First-principles data

When a fluorine-site vacancy (V(F)) in Sr2NF (Fd-3m, cubic) is calculated with r2SCAN with HSE06 band edges, the (+/0) thermodynamic transition level above the valence band edge is 0.99 eV, the donor ionization energy (+/0) is 1.46 eV, the acceptor ionization energy (0/-) is 2.09 eV and the (0/-) thermodynamic transition level below the conduction band edge is 0.36 eV. When the ZrNb3O6 (11-20) surface (R-3, rhombohedral) (O termination above O, NbO and NbO) is calculated with r2SCAN, the surface energy γ is 1.31 J/m². When the (100) surface of bismuthinite (Bi2S3) (Pnma, orthorhombic) (S termination above Bi, from the bulk band edges) is calculated with HSE06, the electron affinity χ is 4.05 eV. When a substitutional germanium impurity at the indium site complexed with a substitutional germanium impurity at the indium site (Ge(In)–Ge(In)) in bixbyite In2O3 (Ia-3, cubic) is calculated with HSE06, the pair binding energy for Fermi level at the host's own trapped hole's level (positive means attraction) is -0.50 eV, the pair binding energy for EF = Ev + Eg/2 (positive means attraction) is -0.50 eV, the pair binding energy for n-type limit, EF = Ec (positive means attraction) is -0.50 eV and the pair binding energy for neutral defects (positive means attraction) is -0.50 eV. When the Zn2SnSiAs4 (110) surface (I-4, tetragonal) (ZnSnAs2 termination above As, from the bulk band edges) is calculated with r2SCAN, the electron affinity χ is 4.11 eV. We ran HSE06 on Ca on Ga's site next to N on O's site in β-Ga2O3 (C2/m) and found that its pair binding energy for Fermi level at the host's own trapped hole's level (positive means attraction) is 0.81 eV, its pair binding energy for n-type limit, EF = Ec (positive means attraction) is -0.98 eV and its pair binding energy for neutral defects (positive means attraction) is 0.91 eV. When a hole trapped by its own lattice distortion in La2SiO4Se (Pbcm, orthorhombic) is calculated with r2SCAN, the trapping energy E_trap is 0.40 eV, the energy level above the valence band maximum is 1.40 eV and the lattice distortion energy is 1.00 eV. We ran r2SCAN on the CaMg4Sn2 (110) surface (P42/mnm, tetragonal) (2 Mg termination above Sn) and found that its work function φ is 3.39 eV.